Simulation summary

bond scission of adsorbed Ru(CH2CHCHCH2) that gives Ru(CH2CHCHCH)* and H* on ruthenium (10-15) | r2SCAN+rVV10//rev-vdW-DF2 (remark: the same calculation in rev-vdW-DF2 missed its lab check) | intrinsic activation energy of the surface step, from the adsorbed reactant 0.58 eV
bond scission of adsorbed CH2CHCHCH2 that gives CH2CHCCH2* and H* on molybdenum (110) | optB88-vdW//rev-vdW-DF2 (remark: the same calculation in rev-vdW-DF2 missed its lab check) | intrinsic activation energy of the surface step, from the adsorbed reactant 0.38 eV | saddle-point energy with respect to the gaseous reactant -2.30 eV